crystal & space group & functional & remark & magnetic moment [μ_B/atom] \\
\hline
Li$_{2}$Mn$_{2}$GeO$_{5}$ & P2$_{1}$ & r2SCAN & - & 0.00 \\
MnV$_{11}$N$_{6}$H$_{2}$ & Pm & r2SCAN & the magnetic order is undecided & 0.15 \\
Li$_{5}$SiP$_{3}$ & P2$_{1}$/c & HSE06 & - & 0.00 \\
iridium vanadium oxide (IrVO$_{3}$) & P4/nmm & r2SCAN+U & the magnetic order is undecided & 0.02 \\
Mn2GeSe5 & C2221 & r2SCAN+rVV10 & - & 0.00 \\
platinum gold chromium oxide (PtAu$_{2}$CrO$_{6}$) & Pc & r2SCAN+U & the magnetic order is undecided & 0.21 \\
yttrium silicide (Y$_{5}$Si$_{2}$) & Pmc2$_{1}$ & r2SCAN & - & 0.00 \\
GeV2S7 & P1 & r2SCAN+rVV10 & - & 0.00 \\
tin tungsten selenide (SnW$_{2}$Se$_{6}$) & Pc & r2SCAN+rVV10 & - & 0.00 \\
chromium molybdenum fluoride (CrMoF$_{7}$) & P2$_{1}$ & r2SCAN+U+rVV10 & - & 0.00 \\
thorium carbide (ThC) & P$\bar{3}$m1 & PBEsol & - & 0.00 \\
Cd$_{3}$Cr$_{8}$GeS$_{16}$ & P$\bar{4}$m2 & r2SCAN & - & 0.86 \\
yttrium vanadium oxide (YVO$_{4}$) & Cmc2$_{1}$ & r2SCAN & - & 0.00 \\
thorium telluride (ThTe$_{2}$) & P42$_{1}$2 & r2SCAN+rVV10 & - & 0.00 \\
barium niobium oxide (Ba$_{3}$Nb$_{2}$O$_{7}$) & I4/mmm & r2SCAN & - & 0.00 \\
zinc vanadium oxide (Zn$_{2}$V$_{3}$O$_{8}$) & P6$_{3}$mc & HSE06 & the magnetic order is undecided & 0.23 \\